compound, space group, case, method, result
monoclinic Cs2Ce2PuS6, "C2/m, no. 12", -, r²SCAN+rVV10, Ce magnetic moment 0.64 Bohr magnetons; Pu magnetic moment 4.61 Bohr magnetons
monoclinic Au2InBi, "Pm, no. 6", -, r2SCAN meta-GGA, "ε″ (interband, 0.5 eV) 63; ε″ (interband, 0.75 eV) 73; ε″ (interband, 1 eV) 74; ε″ (interband, 1.25 eV) 57; ε″ (interband, 1.5 eV) 36; ε″ (interband, 2 eV) 22"
orthorhombic BaLa2CuS4, "Cmcm, no. 63", -, r²SCAN+rVV10, bulk resistivity times mean free path along the axis where the product is largest 130 ×10⁻¹⁶ Ω m²
monoclinic Eu2FeSbO6, "C2/m, no. 12", 151Eu Mössbauer spectrum, r2SCAN meta-GGA, europium isomer shift referenced to EuF3 -8.2 mm/s
Sc5VRu6, Cmmm, -, r2SCAN meta-GGA, intensity reflection coefficient at 450 nm 51 %; intensity reflection coefficient at 550 nm 54 %; intensity reflection coefficient at 633 nm 54 %; intensity reflection coefficient at 650 nm 54 %
tetragonal CaScAs, "P4/nmm, no. 129", -, r2SCAN meta-GGA, magnetic moment per atom 0.0 Bohr magnetons per atom
triclinic C28H28Cu2I2N6S2, "P-1, no. 2", -, r²SCAN+rVV10 shifted to the HSE06 gap, refractive index at 589 nm for light polarized at 49° to b 1.71; index of refraction at 589 nm along a principal axis tilted 44° from a 2.03; 589 nm refractive index for polarization 36° off the c-axis 2.15
monoclinic Rh2Pt5Cu2, "C2/m, no. 12", -, r2SCAN meta-GGA, total DOS at the Fermi energy calculated with SOC 1.15 per eV per atom; E_coh (SOC) 4.94 eV atom⁻¹
monoclinic Sr3InO, "C2/m, no. 12", -, r²SCAN+rVV10, V/N 34 A^3/atom
rhombohedral Fe6IrGa, "R-3m, no. 166", -, r2SCAN meta-GGA, magnetic moment per atom 2.2 Bohr magnetons per atom
cubic TiCuAuGa, "F-43m, no. 216", -, r2SCAN meta-GGA, Bader volume averaged over Ti sites 10.2 Å^3; Bader volume averaged over Cu sites 12.7 Å^3; Bader volume averaged over Au sites 21.3 Å^3; Bader volume averaged over Ga sites 15.9 Å^3
monoclinic In3Ga2, "C2/c, no. 15", -, r2SCAN meta-GGA, CIELAB lightness 93; color coordinate a* 0.00; CIE 1976 b* coordinate 0.00; CIELAB chroma 0.00
monoclinic Cu4Zn5Ga, "C2/m, no. 12", -, r2SCAN meta-GGA, bandwidth of hyperbolic dispersion 0.00 eV; interband ε_2 averaged over 800–2500 nm 51
monoclinic As2S3O12, "P2_1/c, no. 14", -, r²SCAN+rVV10, number of electrons in occupied 2p states per O atom 4.8; occupied O 2p band center relative to the valence band maximum -2.92 eV
rhombohedral Rb4MnF6, "R-3c, no. 167", -, r²SCAN+U, V/N 19 A^3/atom
rhombohedral K4Ce3ZrS8, "R-3m, no. 166", -, HSE06 hybrid DFT, computed energy band gap 0.3 eV